DFT results

We ran PBE on AgPb3 intermetallic (Pm-3m) (remark: doubtful: it includes the strain energy of another functional's geometry) and found that its mixing energy relative to Pb and Ag in the Fm-3m structure is 86.17 meV per atom.